DFT results

r²SCAN predicts that a neutral Fe-on-Ni antisite (Fe_Ni) in iron cobalt nickel boride (Fe2CoNiB4) (Pm) (32-atom host supercell, chemical potentials taken from the elemental phases) (remark: doubtful: it includes the strain energy of another functional's geometry) has a ΔE_f of 0.2 eV.
PBE+D3(BJ) predicts that a neutral S-on-Se antisite (S_Se) (site 2 of 3) in ordered SnS0.5Se1.5 (P-1) (24-atom host supercell, chemical potentials taken from the elemental phases) has a ΔE_f of -0.2 eV.
LDA predicts that a neutral Se-on-S antisite in WMoS2Se2 (P-6m2) (24-atom cell, from the pure elements) (remark: doubtful: it includes the strain energy of another functional's geometry) has a ΔE_f of 0.6 eV.
r²SCAN gives a neutral missing Sb atom (v_Sb) (next to 2 Cd, 6 Na and 1 Sr) in sodium strontium cadmium antimonide (Na2SrCdSb2) (Pmc2_1) (24-atom host supercell, chemical potentials taken from the elemental phases) a ΔE_f of 2.3 eV.
GGA-PBEsol predicts that a neutral Ge vacancy (next to 1 S and 5 Te) in Ge4STe3 (Pm) (32-atom cell, from the pure elements) has a ΔE_f of 0.4 eV.
rSCAN gives a neutral P-on-Ga antisite (P_Ga) in GaBP2 (R3m) (28-atom host supercell, chemical potentials taken from the elemental phases) (remark: doubtful: it includes the strain energy of another functional's geometry) a ΔE_f of 1.6 eV.
GGA-PBE predicts that a neutral missing N atom (v_N) (next to 4 Sc and 2 Y) in scandium yttrium aluminum nitride (Sc2Y3AlN6) (P2/m) (24-atom host supercell, chemical potentials taken from the elemental phases) has a ΔE_f of 3.3 eV.
r²SCAN predicts that a neutral missing Ti atom (v_Ti) in FeTi intermetallic (Pm-3m) (supercell of 32 atoms, under titanium-rich conditions) (remark: doubtful: it includes the strain energy of another functional's geometry) has a ΔE_f of 4.1 eV.